Calculated properties

Q: What does DFT (PBE) give for MgIr2O4 (Fd-3m, no. 227)?
A: The m_e* is 0.54 m_0.

Q: What does DFT (r2SCAN) give for CuGaSeTe (I212121, no. 24)?
A: The atomic volume is 24.5 A^3/atom.